Q: What does PBE+D3 give for wurtzite ZnS in P6₃mc (initialized in the wurtzite phase)?
A: The computed lowest direct bandgap is 2.443 eV.
As measured, it has a band gap of 3.91 eV (2H, 2 K, gap at Gamma).

Q: What does PBE0 give for ordered Sn₀.₅Si₀.₅C in P3m1 (constrained to the PbSiC₂ lattice)?
A: The computed lowest direct bandgap is 3.244 eV.